DFT results

[LDA] Ta3Mo3Pt2 (R32): cell volume per atom = 16 Å3/atom
[SCAN+rVV10] CuPtTi (P-6m2): density of states within about 0.2 eV of the Fermi energy = 0.919 states/eV per atom, Fermi-surface average of vF = 4.209 10⁵ m/s
[PET-OMAD-S (machine-learned potential)] Al2In2P3As (P-4m2): min. optical phonon freq. at Γ (imag. as negative) = 49.66 1/cm
[PBEsol] Ru4GeSi3 (R3), at 4 GPa: computed Eg (direct) = 0.297 eV
[rVV10] AlCo2Ni (P4/mmm): cell volume per atom = 12 Å3/atom
[r2SCAN] VZrTi2Ge2 (P-4m2), -1% biaxial strain in the (001) plane: unit cell dimension a = 3.685 Å, c = 7.308 Å, volumetric mass density = 6.410 g/cm3, average distance from each atom to its closest neighbor = 2.614 Å, shortest Ge–X distance (X in the first shell) = 2.618 Å, longest Ge–X distance (X = first-shell neighbor) = 2.746 Å
[LDA] CaMgRh2C2 (Fmmm), on the lattice of CaMgRh2N2: computed band gap Eg = 0.0 eV
[r2SCAN+rVV10] NiV (P21/m), +0.8% uniaxial strain along [010]: cell volume per atom = 12 Å3/atom
[TASK] Y6InBiO2 (Fm-3m), +1% uniaxial strain along [110]: computed band gap Eg = 0.0 eV
[r2SCAN] Sn2ReTiS8 (C2/m), on the lattice of ZrReSn2S8 (remark: without LO-TO splitting): highest phonon wavenumber at q = 0 (without LO–TO splitting) = 357 1/cm
[HSE06] NbTaTi (I4mm): formation energy per atom = 0.1 eV per atom
[HSE06] BiZnAsSe (R3m): min. optical phonon freq. at Γ (imag. as negative) = 29.81 1/cm